Simulation summary

a shorted capacitor of tetragonal (P4mm) PbTiO3 (001) between Rh(001) electrodes, 17 cation planes thick, ending in PbO, fcc Rh strained to fit the film, abrupt single-domain model, at the interface that the polarization points away from
functional: r2SCAN+rVV10
remark: not checked against measurements
vertical distance between the outermost film cations and the electrode's surface plane: 2.57 angstrom
buckling Δz of the first electrode plane: 0.23 angstrom
net Bader charge on the half of the electrode adjacent to the interface: 1.40 e/nm²
average Bader charge of the film's outermost O atoms: -1.08 e
Δz_max of the film's O beyond its outermost cations: 0.51 angstrom

Cu [#225], Ti-Cl complex formed by replacing two Cu atoms with one Ti and one Cl, periodic simulation cell of 108 sites
functional: r²SCAN
remark: this method missed its lab check on indium's pairs in Cu and Ag
binding energy (most stable structure identified, positive for attraction and negative for repulsion): 0.242 eV

amorphous Ga-Zn oxide (Ga:Zn = 1:1), Ga atom (neighbours O at 1.83, 1.85 and 1.87 Å; nearest metal Zn at 2.88 Å; 1.8 Å from the defect) with the most spin in its sphere at an O vacancy (charge +1; the missing O was bonded to 1 Ga and 2 Zn; nearest metals Ga at 1.8 Å, Zn at 2.1 Å, Zn at 2.2 Å, Ga at 2.9 Å and Ga at 3.3 Å)
functional: LAK on r2SCAN geometries
remark: not checked against measurements; a learned potential made the glass; the isotropic part lacks core polarization; this form is never the stable one in HSE06
isotropic hyperfine coupling a_iso of gallium-69: 1090 MHz
principal value of A(⁶⁹Ga) with the smallest magnitude: 1044 MHz
principal ⁶⁹Ga HFCC (middle in magnitude): 1050 MHz
principal ⁶⁹Ga hyperfine coupling constant of largest magnitude: 1175 MHz

hydrogen interstitial in low-density a-InGaZnO4 with a density of 5.24 g cm⁻³, Δμ = 0 relative to ½H2, E_F = CBM, sample 4 with 168 atoms
functional: DD-PBE0
remark: a learned potential made the glass; not checked against measurements
lowest defect formation energy over all sites, charge state +1: -0.44 eV
minimum formation energy across sites in the -1 charge state, excluding non-hydride configurations at -1: -0.12 eV
formation energy E_f at the most favorable site for OH with two neighboring trapped electrons at charge -1: -0.86 eV